Computed values

Hf2ZrPd (space group P4/mmm) / r²SCAN / formation energy: -0.34 eV/atom
AlGa2AgCa (space group I-4m2, #119) / r²SCAN / mean Bader charge (Ca): 1.40 e / mean Bader charge (Ag): -0.66 e / mean Bader charge (Ga): -0.93 e / mean Bader charge (Al): 1.12 e
LaMg3Zn (space group P21/m) / r²SCAN / formation energy: -0.14 eV/atom
In2Ir2CoFeHf2 (space group P-4m2, #115) / r²SCAN / energy above hull: 105 meV/atom / cohesive energy: 5.64 eV/atom / density: 13.72 g/cm³
BaV2O14H2Se4 (space group P21/c, #14) / r²SCAN+U / field gradient Vzz (Ba): -8.82 ×10²¹ V/m² / field gradient's asymmetry (Ba): 0.74 / quadrupole coupling size (Ba): 50.3 MHz / highest NQR line (Ba): 27.4 MHz / field gradient Vzz (V): 4.60 ×10²¹ V/m² / field gradient's asymmetry (V): 0.10
BaAu4Si2 (space group Cmmm) / r²SCAN / resistivity times mean free path along worst axis: 15.5 ×10⁻¹⁶ Ω m²
Ni9Ti2Si (space group P4/mmm, #123) / r²SCAN / field gradient Vzz (Ti): 0.46 ×10²¹ V/m² / field gradient's asymmetry (Ti): 0.00 / quadrupole coupling size (Ti): 2.73 MHz / highest NQR line (Ti): 0.585 MHz / field gradient Vzz (Si): 0.04 ×10²¹ V/m² / field gradient's asymmetry (Si): 0.00
Al2Ru3B2 (space group Cmmm, #65) / r²SCAN / bulk modulus: 252 GPa